DFT results

intermetallic Ta6AgPd3 (Amm2, no. 38)
functional: EAM (force field)
bulk modulus: 157 GPa

LaRhSi (lanthanum rhodium silicide) (P4/nmm, no. 129)
functional: HSE
remark: doubtful: it relaxed to a cell whose proportions differ from the given one's by over 8%
bulk modulus: 61 GPa

ordered Cs0.5Rb0.5HBr2 (I422, no. 97)
functional: WC
bulk modulus: 11 GPa

intermetallic RhPt2NiAl4 (Cmmm, no. 65)
functional: GGA-PBEsol
bulk modulus: 196 GPa

Cu2Si (R-3m)
functional: HSE
bulk modulus: 120 GPa

Pb3GeSe4 (R-3m, no. 166)
functional: PET-MAD-S 1.6 (machine-learned potential)
bulk modulus: 50 GPa

Y2AgSi (yttrium silver silicide) (Amm2, no. 38)
functional: MACE-MPA-0 (machine-learned potential)
bulk modulus: 65 GPa

BaScTe2F (P4/mmm, no. 123)
functional: PET-MAD-S 1.6 (machine-learned potential)
bulk modulus: 53 GPa